{"formula": "ZrCu5 on top of CdZnTe2 (001)", "xc": "r²SCAN", "interface energy [J/m2]": 0.53}
{"formula": "RuAl on top of Ge (111)", "xc": "r²SCAN", "interface energy [J/m2]": 1.00}